{"formula": "ordered Sn1.5Ge1.5Pb", "sg": "No. 160", "xc": "SOGGA11", "volume [Å³ per atom]": 31.8}
{"formula": "AlInGa2As3Sb", "sg": "No. 38", "xc": "HISS+SOC", "volume [Å³ per atom]": 25.3}
{"formula": "Mg3V2O8", "sg": "R-3m", "xc": "DFT-PBEsol", "volume [Å³ per atom]": 11.0}
{"formula": "CaLaPdZn2", "sg": "No. 5", "xc": "DFT-r2SCAN", "volume [Å³ per atom]": 22.5}
{"formula": "Li3Bi", "sg": "P63/mmc", "xc": "DFT-PBEsol", "volume [Å³ per atom]": 20.5}
{"formula": "Rb2ThCl4IBr", "sg": "No. 8", "xc": "r2SCAN+rVV10+SOC", "volume [Å³ per atom]": 34.3}
{"formula": "RbNaZnSe2", "sg": "No. 119", "xc": "PBEsol+D3", "volume [Å³ per atom]": 25.9}
{"formula": "TiPtSi", "sg": "No. 189", "xc": "rev-vdW-DF2", "volume [Å³ per atom]": 14.9}
{"formula": "Ca4AuGa", "sg": "P4/mmm", "xc": "DFT-r2SCAN", "volume [Å³ per atom]": 29.9}
{"formula": "Rb5AuI4", "sg": "No. 139", "case": "(001) biaxial strain, ε = +0.5%", "xc": "optPBE-vdW", "volume [Å³ per atom]": 50.1}
{"formula": "chalcopyrite CdSiAs2", "xc": "DFT-PBEsol", "volume [Å³ per atom]": 23.7}
{"formula": "Ru2Al3", "sg": "I4/mmm", "case": "+2% uniaxial strain along [100]", "xc": "r2SCAN+rVV10+SOC", "volume [Å³ per atom]": 13.6}
{"formula": "PbCd5S6", "sg": "No. 146", "xc": "DFT-PBEsol", "volume [Å³ per atom]": 26.0}
{"formula": "HfTiZr6", "sg": "Cmmm", "xc": "DFT-PBEsol", "volume [Å³ per atom]": 21.3}
{"formula": "Sr2IrCd", "sg": "No. 8", "xc": "DFT-PBEsol", "volume [Å³ per atom]": 34.2}
{"formula": "ilmenite-type ZnGeO3", "sg": "No. 148", "xc": "PET-OMat-S (machine-learned potential)", "volume [Å³ per atom]": 10.3}